Calculated properties

Si-doped GaAs (F-43m, 8.1×10²⁰ cm⁻³, 3.7% of As sites substituted), non-SOC calculation, ordered array of neutral impurities, host at its undoped r2SCAN lattice constants / LAK on r2SCAN geometries (remark: not checked against measurements) / Fermi level below the valence band edge (undoped host with as many holes in rigid bands) 0.247 eV / density of states at the Fermi level (undoped host with as many holes in rigid bands) 5.2e+21 per eV per cm³
boron-doped silicon (Fd-3m) with a substitutional dopant concentration of 7.7×10²⁰ cm⁻³ (1.56 at.%), non-SOC calculation, ordered array of neutral impurities, host at its undoped r2SCAN lattice constants / TASK on r2SCAN geometries (remark: not checked against measurements) / Fermi level below the valence band edge 0.288 eV / Fermi level below the conduction band edge 1.295 eV
2H-MoTe2 (P63/mmc) with Nb on 3.12% of the Mo sites (4.1×10²⁰ cm⁻³), bulk layered crystal, periodic array of neutral dopants, at the undoped r2SCAN+rVV10 lattice, no spin-orbit coupling / TASK on r2SCAN+rVV10 geometries (remark: not checked against measurements; the sampled k-points may miss some valleys) / Fermi level below the valence band edge (undoped host with as many holes in jellium) 0.114 eV
Al-doped SiGe (F-43m, 7.3×10²⁰ cm⁻³, 3.12% of Ge sites substituted), atomically ordered alloy, neutral dopants on a regular lattice, r2SCAN cell of the dopant-free crystal, SOC off / LAK on r2SCAN geometries (remark: not checked against measurements) / Fermi level below the valence band edge 0.276 eV / Fermi level below the conduction band edge 1.337 eV
SiGe (F-43m) with B on 0.926% of the Ge sites (2.2×10²⁰ cm⁻³), ordered alloy, periodic array of neutral dopants, at the undoped r2SCAN lattice, no spin-orbit coupling / r2SCAN meta-GGA (remark: not checked against measurements) / Fermi level below the valence band edge 0.135 eV / Fermi level below the conduction band edge 0.902 eV
WS2 (2H polytype, P63/mmc) containing 7.7×10²⁰ Ta atoms per cm³ on 4.17% of its W lattice sites, non-SOC calculation, bulk layered phase, ordered array of charge-neutral dopants, undoped lattice constants from r2SCAN+rVV10 / TASK on r2SCAN+rVV10 geometries (remark: not checked against measurements) / Fermi level below the valence band edge (undoped host with as many holes in rigid bands) 0.441 eV / density of states at the Fermi level (undoped host with as many holes in rigid bands) 3e+21 per eV per cm³
InAs (F-43m) with Be on 3.12% of the In sites (5.6×10²⁰ cm⁻³), periodic array of neutral dopants, at the undoped r2SCAN+rVV10 lattice, no spin-orbit coupling / LAK on r2SCAN geometries (remark: not checked against measurements) / Fermi level below the valence band edge (undoped host with as many holes in rigid bands) 0.176 eV / density of states at the Fermi level (undoped host with as many holes in rigid bands) 4.9e+21 per eV per cm³
4H-SiC:B (P63mc, [B] = 1.0×10²¹ cm⁻³, 2.08% of Si sites), neutral impurity under periodic boundary conditions, hexagonal-layer site surrounded by 4 C, site-symmetry group 3m, cell held at the undoped r2SCAN lattice, without spin-orbit coupling / LAK on r2SCAN geometries (remark: not checked against measurements; another form is close in energy, and other methods may prefer it) / Fermi level below the valence band edge (undoped host with as many holes in jellium) 0.165 eV
Ge (Fd-3m) with In on 1.56% of the Ge sites (6.8×10²⁰ cm⁻³), periodic array of neutral dopants, at the undoped r2SCAN lattice, no spin-orbit coupling, conduction band edge taken at L / TASK on r2SCAN geometries (remark: not checked against measurements) / Fermi level below the valence band edge 0.343 eV / Fermi level below the conduction band edge 1.051 eV
InAs (F-43m) with C on 1.56% of the As sites (2.8×10²⁰ cm⁻³), periodic array of neutral dopants, at the undoped r2SCAN+rVV10 lattice, no spin-orbit coupling / LAK on r2SCAN geometries (remark: not checked against measurements) / Fermi level below the valence band edge (undoped host with as many holes in jellium) 0.111 eV
zinc-blende SiC (3C, F-43m) with 6.25% Ga substitution on the Si sublattice (3.0×10²¹ dopants/cm³), non-SOC calculation, ordered array of neutral impurities, host at its undoped r2SCAN lattice constants / r2SCAN meta-GGA (remark: not checked against measurements) / Fermi level below the valence band edge 0.207 eV / Fermi level below the conduction band edge 1.938 eV
GaAs (F-43m) with Mg on 3.12% of the Ga sites (6.9×10²⁰ cm⁻³), periodic array of neutral dopants, at the undoped r2SCAN lattice, no spin-orbit coupling / r2SCAN meta-GGA (remark: not checked against measurements) / Fermi level below the valence band edge 0.211 eV / Fermi level below the conduction band edge 1.156 eV